Calculated properties

With HSE12, we obtain for tetragonal Y$_{5}$Zn$_{2}$Bi (No. 140) a DOS within ~0.4 eV of E$_{F}$ of 0.535 states/eV per atom.
With hybrid DFT (HSE06), we obtain for a neutral missing Cu atom (VCu) in cubic Sc$_{2}$IrCu (No. 225) (cell size N$_{atoms}$ = 32) a DOS within ~0.4 eV of E$_{F}$ of 0.479 states/eV per atom.
Calculations on Ga3AlSb4 (I222) with DFT (r2SCAN) yield a DOS within ~0.4 eV of E$_{F}$ of 0.354 states/eV per atom.
With optPBE-vdW, we obtain for a neutral Ti-on-Hf antisite in Hf2Ti3Rh (R-3m) (24-atom cell) a DOS within ~0.4 eV of E$_{F}$ of 1.260 states/eV per atom.